r2SCAN predicts that CuGaP2Se6 (monolayer, CuInP2S6-type) (P up, relaxed from a polar starting geometry) (remark: not checked against measurements; another form is lower than the polar one) has a lattice parameter a of 6.348 Å, a separation of the two outermost atomic planes of 3.42 Å, an out-of-plane 2D polarization (positive upward) of 3.23 pC/m and a step in the planar-averaged electrostatic potential, upper vacuum minus lower of 0.365 V.
r2SCAN gives an extra Ru atom in amorphous La2Hf2O7 (charge +3, mean over cells' lowest sites) (remark: this method missed its lab check; a learned potential made the glass) a nearest-neighbor distance of Ru of 1.92 Å.
rev-vdW-DF2 gives the band of the C-C stretch of CH bonded to two C and Ru (the lower in wavenumber of 2 such; one mode per cell) at the reacting site after the step RuCp2 → Ru(C5H5)* + C5H5* on bare (111)-oriented Ir (slab model with a cell area of 1.0 nm²) (remark: such values missed their lab check in r2SCAN+rVV10; the product may have lower forms) a wave number (harmonic) of 1105 1/cm.
r²SCAN+rVV10//rev-vdW-DF2 gives HCl adsorbed on a silicon-terminated NiSi2(111) slab precovered with 15.6 nickel atoms per nm² (periodic surface cell of 1.15 square nanometres) (remark: the same calculation in rev-vdW-DF2 missed its lab check on clean surfaces; it binds differently on the clean surface) a ΔΔE_ads vs. clean surface (positive = weaker binding) of -0.32 eV.
optB88-vdW//rev-vdW-DF2 predicts that the reaction H2* → 2 H* on Si-terminated CoSi2(111) precovered with 10.8 H per nm² (periodic surface cell of 1.12 square nanometres) (remark: not checked against measurements) has a reaction energy E_rxn, non-interacting separate adsorbates of -0.55 eV.
r2SCAN predicts that an arsenic antisite on the boron site complexed with beryllium at the boron position in cubic BAs (lowest-energy configuration for each charge state) (remark: not checked against measurements) has a trap level Et − Ev (-1/0) of 1.26 eV, a rate of change with pressure of ET − EV for the (0/-1) level of 2 meV/GPa and a shift per unit pressure of the (0/-1) trap depth measured from the conduction band edge, EC − ET of -9 meV/GPa.
r2SCAN predicts that an Si₂=N• dangling bond with added F near the polar-face Si3N4/Al0.25Ga0.75N interface (N-face (000-1) Al0.25Ga0.75N/a-Si3N4 interface 2, 1.8 Å into the Si3N4) (remark: one site in one model; one charge is only metastable; the glass itself may hold the carrier; a lower structure may be missing; a nearby site is lower; a lower state of another sort isn't counted; the same calculation in HSE06 missed its lab check) has a thermodynamic charge transition level ε(0/-1) referenced to the Al0.25Ga0.75N valence band maximum of 3.38 eV.
r2SCAN predicts that Pt at the bcc Mo Σ19 (116)[1-10] symmetric tilt boundary (0.61 nm² per solute atom) (remark: only its sign was checked against measurements) has a solute-induced change in the work of separation per solute atom in the Rice-Wang model, solute staying where cleavage leaves it (negative = embrittling) of -0.23 eV and a Δ(2γ_int), solute left at its as-cleaved site of -0.06 J m⁻².
HSE06-D3(BJ)//r²SCAN+rVV10 with a CCSD(T) cluster correction predicts that the reaction SnCl2(g) + H* → SnHCl2* (insertion in a surface bond) at a surface Ge atom on Ge(001) surface with a 2×1 surface unit cell and H termination (2.56 nm² simulation cell) (remark: not checked against measurements) has an adsorption energy of the reactant before it reacts (negative values mean binding) of -0.80 eV and an energy of reaction, from isolated reactants to product of -0.71 eV.
HSE06 predicts that titanium at the yttrium position in cubic Y2O3 (lowest-energy configuration for each charge state) (remark: the supercell may bias an open shell's anisotropy; not checked against measurements) has a defect level E(+1/0) − Ev, hydrostatic strain with ΔV/V₀ = -1.5% of 3.742 eV, a defect level E(+1/0) − Ev, hydrostatic strain with ΔV/V₀ = +1.5% of 3.612 eV, an ε(+1/0) − E_VBM at -2% (001) biaxial strain, lowest-energy orientation of 3.722 eV, an ε(+1/0) − E_VBM at +2% (001) biaxial strain, lowest-energy orientation of 3.517 eV, a CTL (+1/0) from the valence band edge at -1% strain, [110] uniaxial loading, most favourable orientation of 3.697 eV and a CTL (+1/0) from the valence band edge at +1% strain, [110] uniaxial loading, most favourable orientation of 3.659 eV.
HSE06 gives interstitial N in wurtzite ZnO (P63mc) (charge 0, spin 1/2, about Cs symmetry, nucleus: O with 4 Zn at 1.95 to 1.99 Å, 3.75 Å from the atom with the most spin, mean of 2 alike) a ¹⁷O isotropic hyperfine coupling constant of -3.44 MHz, an electron–nuclear dipolar coupling constant T for ¹⁷O (A∥ = A_iso + 2T) of -1.01 MHz, a ¹⁷O NQCC of 1.28 MHz, a quadrupolar asymmetry parameter ηQ of 0.22, a site spin magnetisation (Voronoi-cell integration) of 0.005 electrons and a p contribution to the site's PAW-sphere spin magnetisation of 0.004 electrons.
LAK on r²SCAN geometries gives an In atom (bonded to 6 O; to 5 O without the defect; 2.74 Å from the defect) at interstitial H (charge -1; as a hydroxyl; nearest metals Ga at 2.5 Å, Ga at 2.7 Å, In at 2.7 Å, In at 2.7 Å and Zn at 2.8 Å) in a-In–Ga–Zn–O with cation ratio In:Ga:Zn = 1:4:1 (remark: such values missed their lab check, which had only other elements; a learned potential made the glass; metals trap two of the electrons, and in HSE06 such forms are almost never as stable as charge +1; includes a lasting rearrangement of the glass; the sign means little, as η is near 1) a quadrupole coupling constant C_Q of ¹¹⁵In of -137 MHz.
HISS gives H interstitial close to the Ge(001)/SiO2 interface (z = 5.6 Å into a-SiO2 (z = 0 at interface 2), nearest bonded atoms 1 O at q = +1 and 1 Si at q = -1) (remark: one site in one model; one charge is only metastable; its depth differs with its charge; the same calculation in HSE06 missed its lab check) a (+1/0) charge transition level above the Ge VBM of 2.19 eV and a (+1/-1) charge transition level above the Ge VBM of 1.24 eV.
RPBE-D3//r²SCAN+rVV10 gives SiH3(NMe2) adsorbed on hydroxylated monoclinic ZrO2(-111), with 2.3 terminal OH, 2.3 bridging OH and 2.3 H2O per nm² (molecularly adsorbed at 0.75 per nm²) (remark: not checked against measurements) an adsorption energy (negative if bound) of -0.62 eV.
r²SCAN+rVV10 gives t-PbZr0.5Ti0.5O3(001) (space group P4mm) between Rh-terminated RhAl(001) electrodes in short circuit (17 cation planes thick, ending in (Zr,Ti)O2, ordered alloy, CsCl-type RhAl strained to fit the film, abrupt single-domain model, planes counted from the interface that the polarization points away from) (remark: not checked against measurements; the electrode is strained by up to 5.2%) an avg. cation Bader charge, cation plane no. 1 of 2.38 e, an avg. cation Bader charge, cation plane no. 2 of 1.41 e, an avg. cation Bader charge, cation plane no. 3 of 2.46 e, an avg. cation Bader charge, cation plane no. 4 of 1.40 e, an avg. cation Bader charge, cation plane no. 5 of 2.46 e and an avg. cation Bader charge, cation plane no. 6 of 1.40 e.
DD-RSH-CAM gives platinum at the zirconium position in ordered Hf0.5Zr0.5O2 (Cmmm, no. 65) (remark: a charge may not be stable) a PL FWHM (300 K, hole capture, initial charge -1) of 0.84 eV.
r2SCAN gives V_O near the m-ZrO2(001)/a-SiO2 interface (1.9 Å into the amorphous SiO2 from interface 2, at a site bonded to 2 Si, Fermi level at the VBM of monoclinic ZrO2, against O2 molecules) (remark: one site in one model; not converged with the cell's size; not checked against measurements) a formation energy, charge state +2 of 1.41 eV.
HSE06 on r²SCAN geometries gives an In atom (bonded to 5 O and 1 H; to 6 O without the defect; 1.82 Å from the defect) at interstitial H (charge -1; as H on metal; nearest metals Zn at 1.7 Å, In at 1.8 Å, Zn at 2.7 Å, Zn at 2.8 Å and Zn at 3.0 Å) in amorphous In-Ga-Zn oxide (In:Ga:Zn = 2:1:3) (remark: such values missed their lab check, which had only other elements; a learned potential made the glass; usually not the lowest form at this charge; includes a lasting rearrangement of the glass; the sign means little, as η is near 1) a quadrupole coupling constant C_Q of ¹¹⁵In of -224 MHz.
RPBE gives diffusion of Ar along the fcc Rh Σ5 (310)[001] symmetric tilt GB (remark: the same calculation in r2SCAN missed its lab check; may depend on the cell's width) a migration activation energy Em of interstitial(cy) Ar parallel to [001] of 1.45 eV.
HSE06 (relaxed in HSE06) gives interstitial O in amorphous In-Ga-Zn oxide (In:Ga:Zn = 4:1:1) (at a site where it rests at charge 0 as a peroxide ion, with O bonded to Ga at 2.00 Å, In at 2.26 Å, Zn at 2.30 Å, and O bonded to Zn at 1.99 Å, Ga at 2.03 Å, In at 2.28 Å) (remark: a learned potential made the glass; not checked against measurements, and a related check on crystals missed; one site in one model; includes a lasting rearrangement of the glass) a trap depth Ec − Et (-2/-1) of 0.99 eV and a trap level Et − Ev (-2/-1) of 1.44 eV.
r²SCAN with HSE06 band edges gives a palladium interstitial in CaF2 (Fm-3m, no. 225) (remark: a lower state may be missing) a zero-phonon line energy E_ZPL for capture of a hole by the defect with charge 0 of 5.13 eV, a Franck-Condon shift dFC for capture of a hole by a center of charge 0 of 1.68 eV, an average phonon energy ⟨ħω⟩ for hole trapping at a defect of charge 0 of 49 meV, a lower-bound Huang-Rhys factor for capture of a hole by the defect with charge 0 of 34.4, a classical barrier ΔEb for non-radiative hole capture in the 0 charge state of 1.77 eV and a PL FWHM (300 K, hole capture, initial charge 0) of 0.79 eV.
RPBE//rev-vdW-DF2 predicts that the decomposition of chemisorbed or physisorbed CH2CHC to surface-bound CHCHC and H on Si/Ti-terminated Ti5Si3(0001) (remark: not checked against measurements; the program warned about an electronic state) has a reaction energy E_rxn, non-interacting separate adsorbates of -1.19 eV.
r²SCAN+rVV10 predicts that layered hexagonal AlN alloyed with B and Gd (4.17% and 4.17% of the cation sublattice, respectively), flat layers imposed (no applied stress, one SQS realization with cell contents Al44B2Gd2N48) has a cell volume divided by the number of cation sites of 19.90 Å3 and an axial ratio of 1.299.
PBEsol predicts that the band of the Ge-Si stretch of SiH3 bonded to Ge (one mode per cell) at the reacting site after the step Si2H6(g) → SiH3* + SiH3* (at two bonded surface atoms (bare Si and bare Ge)) on otherwise H-passivated (110) surface of Si (slab model with a cell area of 1.3 nm²) (remark: not checked against measurements; the product may have lower forms; less sure, as it couples to atoms that were held; rough, from few k-points) has an in-plane infrared intensity Ix + Iy per cell of 0.4 km/mol.
r²SCAN+rVV10 gives the band of the torsion of OH bonded to Hf (one mode per cell) at the reacting site before the step Hf-O-H* + Zr(NMe2)4 → Hf-O-Zr(NMe2)3* + HNMe2 (earlier: HfCl4 binds at O-H and loses Cl as HCl, then H2O replaces the grafted group's Cl with OH, releasing HCl (three times)) on α-cristobalite SiO2(101) with a single-silanol density of 4.9 nm⁻² (slab model with a cell area of 1.6 nm²) (remark: such values missed their lab check in r2SCAN+rVV10; less sure, as it couples to atoms that were held) a wave number (harmonic) of 429 1/cm and a harmonic wavenumber after deuteration (H → D) of 328 1/cm.
DD-PBE0 predicts that F on O's site in amorphous In-Zn oxide (In:Zn = 1:3) (at an O site originally bonded to Zn at 1.92 Å, Zn at 2.15 Å, In at 2.17 Å, In at 2.43 Å) (remark: a learned potential made the glass; not checked against measurements; one site in one model) has a Fermi level, counted upwards from the conduction band minimum, at which the ion takes two electrons and parts into a neutral O vacancy and a distant ion (charge +1) of 0.53 eV.
r2SCAN predicts that an O atom (bonded to 3 In and 1 Ga; 3.31 Å from the defect) at interstitial H (charge -1; as H on metal; nearest metals Zn at 1.7 Å, Zn at 1.9 Å, In at 2.3 Å, Ga at 2.4 Å and Zn at 3.1 Å) in a-In–Ga–Zn–O with cation ratio In:Ga:Zn = 5:1:3 (remark: such values missed their lab check; a learned potential made the glass; usually not the lowest form at this charge) has a ¹⁷O quadrupolar coupling constant C_Q of 4.70 MHz and a ηQ of 0.39.
HSE06 ΔSCF on r²SCAN+rVV10 geometries gives a surface Al atom (bonded to 3 N, and to F of the adsorbate; 0.1 Å below the adsorbate-free surface's top heavy atom) beside reacted hexafluoroacetylacetone (enol) (split into C5H2F5O2 (on Al and N) and F (on Al)) on clean AlN(10-10) (areal coverage of 1.08 per square nanometer) (remark: its lab check passed, but had no case like this; other products may be lower) an aluminum 2p3/2 core-electron binding energy shift (ΔCEBE) from the same level in the substrate of 0.94 eV.
r2SCAN gives Mn substituting for Co at the coincidence interface of B20 CoSi(001) with Ti-terminated TiN(111) (one solute atom per 1.15 nm², matched at 6:15 surface cells, rotated by 0°, TiN strained by 1.5% and -2.4%) (remark: this method missed its lab check; an idealized interface, with no sites tried inside the TiN; r2SCAN probably overstates its magnetism; the host has moments that may be an artifact; the interface was relaxed in a higher electronic state; the conductor would break within itself first) a Δ(2γ_int) per solute atom in the Rice-Wang model, solute on the TiN fracture surface (negative = embrittling) of 1.93 eV and a W_sep(segregated) − W_sep(clean) per unit area, solute on the TiN fracture surface of 0.27 J m⁻².
HSE06 ΔSCF predicts that a Si atom (bonded to 1 P at 2.29 Å and 3 Si at 2.32 to 2.34 Å; bonded to the added P; 2.3 Å into the Si from the interface) at a Si dangling bond (backed by three Si, a model of the Pb1 centre) with P in place of the Si (charge 0; 0.9 Å into the Si from the interface) in a stack of Si4O5N2 film on the Si(001) substrate (remark: atoms' shifts narrowly missed their lab check; one small model of the interface; the frozen core made Si's shifts 12% too large in test molecules) has a defect-induced shift in the Si 2p binding energy of the same atom of 0.42 eV.
r²SCAN ΔSCF on HSE06 geometries gives a Ge atom (bonded to 1 Si at 2.40 Å and 2 Ge at 2.46 to 2.51 Å; 3.5 Å from the defect's centre; 3.2 Å into the Si0.5Ge0.5 from the interface) at a Ge vacancy (charge -2; 0.7 Å into the Si0.5Ge0.5 from the interface) in a stack of coherently strained Si0.5Ge0.5 on (001) silicon (remark: atoms' shifts narrowly missed their lab check; one small model of the interface) a defect-induced shift in the Ge 2p binding energy of the same atom of -0.92 eV.
binary-encounter-Bethe (BEB) theory on G0W0 levels//ωB97X-D3(BJ) gives gaseous Si(iBu)Cl3 (name: trichloro(isobutyl)silane) (remark: this method missed its lab check) a maximum total electron-impact ionization cross section of 24.3 Å².